Calculated properties

Crystal  Case  Method  Remark  Lower bound on log10 of the ratio of uptake rates, Ru(0001) to TiO2, at 350 °C  Upper bound of log_10(r_Ru(0001)/r_TiO2), r = uptake rate, at 350 °C
clean ruthenium (0001) versus OH-terminated amorphous TiO2 (4.1 OH/nm²)  initial uptake of tricarbonyl(trimethylenemethane)ruthenium after the inhibitor 3-hexyne (100 Pa; a layer with a one-molecule gap in each cell wherever it stays), precursor at 10 Pa  transition-state theory on r2SCAN+rVV10 (no better than guessing on published processes)  this method missed its lab check on sticking probabilities; first steps on ideal surfaces, not a film's selectivity; one patch of a glass that a learned potential made; the limits are for a further step that takes 1 s or no time; this approach missed its lab check on selectivity; uptake on Ru(0001) is rough; uptake on TiO2 is rough  -2.2  -0.3